the gas-phase abstraction Cu(P(CH3)3)Cp + NH2 → Cu(P(CH2)(CH3)2)Cp + NH3 by ωB97M-V//ωB97X-D3(BJ) -> Eckart tunnelling factor κ at 100 °C for the highest TS 1, Eckart tunnelling factor κ at 200 °C for the highest TS 1, Eckart tunnelling factor κ at 300 °C for the highest TS 1, Eckart tunnelling factor κ at 400 °C for the highest TS 1
gas-phase oxygen transfer Rh(Me-amd)(CO)2 + N2O → RhO(Me-amd)(CO)2 + N2, Me-amd: N,N'-dimethylacetamidinate by ωB97M-V//ωB97X-D3(BJ) -> Eckart tunnelling factor κ at 100 °C for the highest TS 1.4, Eckart tunnelling factor κ at 200 °C for the highest TS 1.2, Eckart tunnelling factor κ at 300 °C for the highest TS 1.2, Eckart tunnelling factor κ at 400 °C for the highest TS 1.1
gas-phase insertion MoCp2Cl2 + SiH2 → Mo(SiH2Cl)Cp2Cl by ωB97M-V//ωB97X-D3(BJ) (remark: spin-contaminated) -> Eckart tunnelling factor κ at 100 °C for the highest TS 1, Eckart tunnelling factor κ at 200 °C for the highest TS 1, Eckart tunnelling factor κ at 300 °C for the highest TS 1, Eckart tunnelling factor κ at 400 °C for the highest TS 1
gas-phase oxidative addition of Si2H6 to Pt(CH3)2(CO)2 to form Pt(SiH3)2(CH3)2(CO)2 by ωB97M-V//ωB97X-D3(BJ) -> Eckart tunnelling factor κ at 100 °C for the highest TS 1, Eckart tunnelling factor κ at 200 °C for the highest TS 1, Eckart tunnelling factor κ at 300 °C for the highest TS 1, Eckart tunnelling factor κ at 400 °C for the highest TS 1
gas-phase protolysis MgCp2 + HI → MgCpI + CpH by ωB97M-V//ωB97X-D3(BJ) -> Eckart tunnelling factor κ at 100 °C for the highest TS 1, Eckart tunnelling factor κ at 200 °C for the highest TS 1, Eckart tunnelling factor κ at 300 °C for the highest TS 1, Eckart tunnelling factor κ at 400 °C for the highest TS 1
abstraction reaction of Al(CH3CH(CH3)O)(CH3)2 with O in the gas phase, yielding Al(CH3CH(CH2)O)(CH3)2 and OH by ωB97M-V//ωB97X-D3(BJ) -> Eckart tunnelling factor κ at 100 °C for the highest TS 1, Eckart tunnelling factor κ at 200 °C for the highest TS 1, Eckart tunnelling factor κ at 300 °C for the highest TS 1, Eckart tunnelling factor κ at 400 °C for the highest TS 1
the gas-phase insertion HfF4 + SiHCl → Hf(SiHClF)F3 by ωB97M-V//ωB97X-D3(BJ) -> Eckart tunnelling factor κ at 100 °C for the highest TS 1, Eckart tunnelling factor κ at 200 °C for the highest TS 1, Eckart tunnelling factor κ at 300 °C for the highest TS 1, Eckart tunnelling factor κ at 400 °C for the highest TS 1
gas-phase oxidative addition of HI to Pt(CH3)2(CO)2 to form PtH(CH3)2I(CO)2 by ωB97M-V//ωB97X-D3(BJ) -> Eckart tunnelling factor κ at 100 °C for the highest TS 1.1, Eckart tunnelling factor κ at 200 °C for the highest TS 1.1, Eckart tunnelling factor κ at 300 °C for the highest TS 1, Eckart tunnelling factor κ at 400 °C for the highest TS 1
gas-phase protolytic ligand exchange between Al(C2H5)3 and CH3C(O)OH forming Al(CH3C(O)O)(C2H5)2 and C2H6 by ωB97M-V//ωB97X-D3(BJ) -> Eckart tunnelling factor κ at 100 °C for the highest TS 1, Eckart tunnelling factor κ at 200 °C for the highest TS 1, Eckart tunnelling factor κ at 300 °C for the highest TS 1, Eckart tunnelling factor κ at 400 °C for the highest TS 1
the gas-phase protolysis Ru(OH)F4 + H2O → Ru(OH)2F3 + HF by ωB97M-V//ωB97X-D3(BJ) -> Eckart tunnelling factor for the highest TS, 100 °C, quartet pathway 1, Eckart tunnelling factor for the highest TS, 200 °C, quartet pathway 1, Eckart tunnelling factor for the highest TS, 300 °C, quartet pathway 1, Eckart tunnelling factor for the highest TS, 400 °C, quartet pathway 1
gas-phase reaction of MeCpPtMe3 with SiCl4 to give MeCpPtMe2Cl and SiCl3CH3 by ωB97M-V//ωB97X-D3(BJ) -> Eckart tunnelling factor κ at 100 °C for the highest TS 1, Eckart tunnelling factor κ at 200 °C for the highest TS 1, Eckart tunnelling factor κ at 300 °C for the highest TS 1, Eckart tunnelling factor κ at 400 °C for the highest TS 1
protonolysis reaction WH(CH3)5(g) + H2(g) → WH2(CH3)4(g) + CH4(g) by ωB97M-V//ωB97X-D3(BJ) -> Eckart tunnelling factor κ at 100 °C for the highest TS 1.4, Eckart tunnelling factor κ at 200 °C for the highest TS 1.2, Eckart tunnelling factor κ at 300 °C for the highest TS 1.1, Eckart tunnelling factor κ at 400 °C for the highest TS 1.1
gas-phase reaction MoCp2 + Si(OH)(CH3)(OSiH3)2 → MoH(OSi(CH3)(OSiH3)2)Cp2, second reactant: a molecular model of a silanol beside a methyl; surface modeled: a low-k organosilicate by ωB97M-V//ωB97X-D3(BJ) -> Eckart tunnelling correction κ at 100 °C for the highest transition state in the singlet channel 3, Eckart tunnelling correction κ at 200 °C for the highest transition state in the singlet channel 1.9, Eckart tunnelling correction κ at 300 °C for the highest transition state in the singlet channel 1.6, Eckart tunnelling correction κ at 400 °C for the highest transition state in the singlet channel 1.4
gas-phase protolysis Ti(N(CH3)2)4 + (CH3)2NNH2 → Ti(CH3N(CH3)NH)(N(CH3)2)3 + HN(CH3)2 by ωB97M-V//ωB97X-D3(BJ) -> Eckart tunnelling factor κ at 100 °C for the highest TS 2.6, Eckart tunnelling factor κ at 200 °C for the highest TS 1.8, Eckart tunnelling factor κ at 300 °C for the highest TS 1.5, Eckart tunnelling factor κ at 400 °C for the highest TS 1.3
Sb(N(CH3)2)3 + H → Sb(CH3NCH2)(N(CH3)2)2 + H2 in the gas phase by ωB97M-V//ωB97X-D3(BJ) -> Eckart tunnelling factor κ at 100 °C for the highest TS 1.9, Eckart tunnelling factor κ at 200 °C for the highest TS 1.5, Eckart tunnelling factor κ at 300 °C for the highest TS 1.3, Eckart tunnelling factor κ at 400 °C for the highest TS 1.2
gas-phase protolytic ligand exchange between In(CH3)3 and CH3C(O)OH forming In(CH3C(O)O)(CH3)2 and CH4 by ωB97M-V//ωB97X-D3(BJ) -> Eckart tunnelling factor κ at 100 °C for the highest TS 1, Eckart tunnelling factor κ at 200 °C for the highest TS 1, Eckart tunnelling factor κ at 300 °C for the highest TS 1, Eckart tunnelling factor κ at 400 °C for the highest TS 1